First-principles data

1. 3-fold VO beside the dopant in Sc-doped polar HfO2 with Δμ(O) = −2 eV: VASP (PBEsol, Makov-Payne) thermal ionization energy of the first trapped electron 1.46 eV, E_relax for the first trapped electron 0.993 eV, optical trap depth E_opt for the first electron 2.45 eV, defect correlation energy U 0.416 eV, binding energy 0.926 eV